Computed values

Compound & System & Theory & Remark & log10 of the ZPE-corrected forward rate constant in s⁻¹ at 125 °C & log10 of the ZPE-corrected forward rate constant in s⁻¹ at 400 °C \\
\hline
single O vacancy near where noncrystalline Al$_{2}$O$_{3}$ meets the (11$\bar{2}$0) face of ZnO & 0.5 Å into the amorphous Al2O3 from interface 1, total charge +2, reaction: H in the O vacancy + H on a nearby anion → the vacancy + H2 & HISS + transition-state theory with a kT/h prefactor & one path at one site in one model; not checked against measurements & 3.4 & 7.5 \\